Simulation summary

compound & symmetry & system & method & remark & total magnetic moment change ΔM upon vacancy formation [μB] \\
\hline
SrPdCu & Imma & neutral Cu vacancy & r2SCAN & - & 0.00 \\
gruzdevite (Hg$_3$Cu$_6$Sb$_4$S$_{12}$) & - & neutral point defect Vac$_{Cu}$ & r2SCAN & - & 0.00 \\
monoclinic Cu$_2$Te$_3$ & C2/m & neutral point defect Vac$_{Cu}$ & r2SCAN+rVV10 & - & 0.00 \\
tetragonal Sr$_8$As$_5$Cl & I$\bar{4}$ & neutral point defect Vac$_{Sr}$ & r2SCAN+rVV10 & - & 0.99 \\
tetragonal Ag$_4$Tl$_5$Te$_4$ & I4/m & neutral point defect Vac$_{Ag}$ & r2SCAN+rVV10 & - & 0.00 \\
AlZr$_2$C MAX phase & - & neutral point defect Vac$_{Al}$ & r2SCAN & - & 0.00 \\
perovskite TiGdO$_3$ & - & neutral point defect Vac$_{O}$ & r2SCAN & - & 0.00 \\
langasite-type TaGa$_3$Sr$_3$Si$_2$O$_{14}$ & - & neutral point defect Vac$_{O}$ & r2SCAN & - & 0.00 \\
tetragonal Hf$_3$MgN$_4$ & I4/mmm & neutral point defect Vac$_{N}$ & r2SCAN & - & 0.00 \\
CuTi6N4 & Cmcm & neutral N vacancy & r2SCAN & - & 0.00 \\
orthorhombic PtMg$_6$ & Cmcm & neutral point defect Vac$_{Mg}$ & r2SCAN & - & 0.00 \\
MnCo2Ga4 & R-3m & neutral Mn vacancy & r2SCAN & - & 3.34 \\
monoclinic IrAg$_2$O$_4$ & C2/m & neutral point defect Vac$_{O}$ & r2SCAN & - & 1.99 \\
orthorhombic Hf$_4$AcN$_6$ & Cmcm & neutral point defect Vac$_{N}$ & r2SCAN & - & 0.00 \\
hexagonal Tl$_3$Ho$_5$ & P6$_3$/mcm & neutral point defect Vac$_{Tl}$ & r2SCAN & 4f moments left out & 0.00 \\
monoclinic IrScSr$_2$O$_6$ & C2/m & neutral point defect Vac$_{O}$ & r2SCAN & - & 0.00 \\
monoclinic AlGa$_2$Fe$_6$ & C2/m & neutral point defect Vac$_{Fe}$ & r2SCAN & - & -2.2 \\
rhombohedral GdLaO$_2$ & R$\bar{3}$m & neutral point defect Vac$_{O}$ & r2SCAN & - & 0.13 \\
HoFe2Ge2 & I4/mmm & neutral iron vacancy (V_Fe) & r2SCAN & 4f moments left out & -2.36 \\
cubic ZnCd$_3$Se$_4$ & P$\bar{4}$3m & neutral point defect Vac$_{Cd}$ & r2SCAN+rVV10 & - & 0.00 \\
Bi3SbSe6 & R3m & neutral Se vacancy & r2SCAN+rVV10 & - & 0.00 \\
tetragonal GaHg$_2$CuTe$_4$ & I$\bar{4}$2m & neutral point defect Vac$_{Cu}$ & r2SCAN+rVV10 & - & 0.00 \\
ilmenite-type SnMnO$_3$ & R$\bar{3}$ & neutral point defect Vac$_{O}$ & r2SCAN & - & 0.00 \\
orthorhombic Zr$_2$HfN$_2$ & Immm & neutral point defect Vac$_{N}$ & r2SCAN & - & 0.00 \\
Bi3Te2Se & P-3m1 & neutral Bi vacancy & r2SCAN+rVV10 & - & 0.00 \\
rock-salt YS & Fm$\bar{3}$m & neutral point defect Vac$_{Y}$ & r2SCAN & - & 0.00 \\
monoclinic NiMgGe$_2$O$_6$ & C2/c & neutral point defect Vac$_{Ni}$ & r2SCAN+U & - & 2 \\
rhombohedral TaCu$_3$TeS$_3$ & R3m & neutral point defect Vac$_{Te}$ & HSE06 & - & 0.00 \\
monoclinic VCu$_3$Ba$_2$S$_6$ & C2/c & neutral point defect Va$_{Cu}$ & r2SCAN & - & 0.00 \\
orthorhombic CdPt$_2$Sb & Pbcm & neutral point defect Vac$_{Cd}$ & r2SCAN+rVV10 & - & 0.00 \\
Nd2AgSe & Cmcm & neutral silver vacancy (V_Ag) & r2SCAN+rVV10 & 4f moments left out & 0.00 \\
cubic TlRh$_2$Sc & Fm$\bar{3}$m & neutral point defect Vac$_{Rh}$ & r2SCAN & - & 0.00 \\